Ta2AlC in P63/mmc, Rh on Ta's site
functional: PBEsol on r2SCAN geometries
remark: not checked against measurements
solution energy (against bulk Rh and bulk Ta): 1.66 eV

interstitial Sb in amorphous TiB2, inserted into the largest voids, then relaxed, average over sites
functional: RPBE on r2SCAN geometries
remark: not checked against measurements; a learned potential made the glass; an estimate, as the glass settled further at some sites; the glass settled further at some sites
solution energy (against bulk Sb): 1.72 eV

W2C in P-31m, Cd on C's site, the lowest of the inequivalent sites
functional: PBEsol on r2SCAN geometries
remark: not checked against measurements
solution energy (against bulk Cd and diamond): 7.22 eV

Al2SiO5 glass, one Kr atom, lowest-energy site in one cell, centered 2.55 Å from the nearest atom of the pristine glass, shortest contact Kr–O 2.78 Å
functional: PBE0-D3(BJ) on r2SCAN+rVV10 geometries
remark: not checked against measurements; a learned potential made the glass
solution energy (from the free gas, negative if bound): 0.37 eV

MoP in P-6m2, Y on Mo's site
functional: optB86b-vdW on r2SCAN geometries
remark: not checked against measurements
solution energy (against bulk Y and bulk Mo): 0.35 eV

dinickel silicide in Pnma, #62, Os interstitial
functional: RPBE on r2SCAN geometries
remark: not checked against measurements; it pushes an atom of Ni off its site
solution energy (against bulk Os): 3.38 eV

In interstitial in hydrogenated amorphous silicon carbonitride (a-SiCN:H, 21 at.% H), charge q = +2, EF − E_VBM = Eg/2, mean of the per-cell minimum-energy sites
functional: PBEsol on r2SCAN geometries
remark: not checked against measurements; the glass is a bond-switching model; the guest binds to a flaw of the glass in some cells; the glass settled further in some cells; charge or spin leaves the guest in some cells
solution energy (against bulk In): 3.00 eV
solution energy (against a free In atom): 0.28 eV

OsAl in Pm-3m, Si on Al's site, rich limits set by the pure elements or spontaneous vacancies, ignoring other compounds
functional: PBEsol on r2SCAN geometries
remark: not checked against measurements
solution energy (Os-rich, Si from bulk Si): -1.19 eV
solution energy (Al-rich, Si from bulk Si): -0.48 eV